Relaxed structures from a DFT study of these cases:
- a 2-atom Sb cluster on bare Ge(100), with buckled dimers (p(2×2))
- a single Sb adatom on bare Ge(100), with buckled dimers (p(2×2))
- a 3-atom Sb cluster on bare Ge(100), with buckled dimers (p(2×2))
- a 4-atom Sb cluster on bare Ge(100), with buckled dimers (p(2×2))
- a 5-atom Sb cluster on bare Ge(100), with buckled dimers (p(2×2))
- a 6-atom Sb cluster on bare Ge(100), with buckled dimers (p(2×2))

They can include metastable forms and reference structures, such as a clean host or a free molecule. Learned potentials proposed many of the starting structures, and made any amorphous part.

A slab (Ge56H16Sb6), relaxed in rev-vdW-DF2 with the first 32 atoms held:
78
Lattice="11.3135 0 0 0 11.3135 0 0 0 28.2" pbc="T T F"
H 3.683 0.842 2.007
H 9.322 0.855 2
H 4.815 1.974 2.007
H 10.459 1.992 2
H 0.855 3.665 2
H 6.499 3.683 2.007
H 1.992 4.802 2
H 7.63 4.815 2.007
H 3.665 6.512 2
H 9.34 6.499 2.007
H 4.802 7.648 2
H 10.472 7.63 2.007
H 0.842 9.34 2.007
H 6.512 9.322 2
H 1.974 10.472 2.007
H 7.648 10.459 2
Ge 2.828 0 2.938
Ge 8.485 0 2.938
Ge 0 2.828 2.938
Ge 5.657 2.828 2.938
Ge 2.828 5.657 2.938
Ge 8.485 5.657 2.938
Ge 0 8.485 2.938
Ge 5.657 8.485 2.938
Ge 1.414 1.414 4.352
Ge 7.071 1.414 4.352
Ge 4.243 4.242 4.352
Ge 9.899 4.242 4.352
Ge 1.414 7.071 4.352
Ge 7.071 7.071 4.352
Ge 4.243 9.899 4.352
Ge 9.899 9.899 4.352
Ge 11.301 0.015 5.796
Ge 8.513 2.813 5.791
Ge 2.793 2.863 5.785
Ge 0.001 5.644 5.808
Ge 5.628 5.692 5.791
Ge 2.835 8.476 5.798
Ge 8.486 8.473 5.801
Ge 5.69 11.279 5.782
Ge 4.237 1.405 7.104
Ge 7.094 4.28 7.139
Ge 9.89 7.051 7.243
Ge 1.39 9.886 7.193
Ge 9.923 1.423 7.306
Ge 1.397 4.253 7.319
Ge 4.226 7.081 7.313
Ge 7.094 9.867 7.293
Ge 2.841 0.006 8.529
Ge 5.67 2.831 8.451
Ge 8.475 5.611 8.682
Ge 0.013 8.461 8.669
Ge 11.282 2.861 8.829
Ge 2.786 5.698 8.803
Ge 5.671 8.475 8.792
Ge 8.517 11.287 8.754
Ge 7.028 1.49 9.993
Ge 4.322 4.179 9.991
Ge 1.522 1.385 10.085
Ge 4.203 9.989 10.093
Ge 9.888 4.339 10.306
Ge 1.262 7.039 10.29
Ge 7.037 6.974 10.273
Ge 9.96 9.878 10.261
Ge 9.231 7.693 11.139
Ge 5.201 0.554 11.322
Ge 3.409 2.347 11.323
Ge 2.398 8.97 11.413
Ge 0.662 10.802 11.388
Ge 7.941 3.237 11.46
Ge 6.106 4.982 11.48
Ge 10.953 5.978 11.951
Sb 6.054 0.049 13.762
Sb 2.893 3.2 13.763
Sb 1.615 10.047 13.809
Sb 7.465 2.568 14.085
Sb 5.413 4.606 14.103
Sb 3.531 0.675 14.993
